Simulation summary

1. MnPtGe in P-6m2: hybrid DFT (HSE06) density of states within about 0.2 eV of the Fermi level 0.259 states/eV per atom, spin polarisation near the Fermi level -19.98 %, largest spin moment on one atom 4.247 μB